First-principles data

PW91 predicts that the (001) surface of LiAlO2 [P41212] (4.7 Å film) has a conduction band minimum below the vacuum level of 2.64 eV.
hybrid DFT (HSE06) gives a (100) slab of HfO2 (~9 Å thick, outermost Hf replaced by Ti) a conduction band minimum below the vacuum level of 3.59 eV.
DFT (r2SCAN) predicts that a (11-20)-oriented ordered In0.25Ga0.75P surface [P3m1, No. 156] (5.9 Å thick) has a conduction band minimum below the vacuum level of 4.44 eV.
r²SCAN+rVV10 gives a sheet of CdCl2-type CoCl2 [R-3m] (1 layer) a conduction band minimum below the vacuum level of 5.34 eV.
DFT (r2SCAN) gives a (111)-oriented diamond cubic Si surface [Fd-3m, No. 227] (hydrogen-terminated film, 12.6 Å thick) a conduction band minimum below the vacuum level of 3.71 eV.
PBE+D3(BJ) predicts that a (010)-oriented AgBi2S3Br surface [P21/m, No. 11] (10.0 Å thick) has a conduction band minimum below the vacuum level of 4.20 eV.
AM05 predicts that a (11-20)-oriented ordered Ge0.25Si0.75 surface [R3m, No. 160] (hydrogen-terminated film, 5.8 Å thick) has a conduction band minimum below the vacuum level of 3.25 eV.
DFT-PBEsol predicts that a (110)-oriented LiAlH4 surface [P-43m, No. 215] (8.5 Å thick) has a conduction band minimum below the vacuum level of 3.08 eV.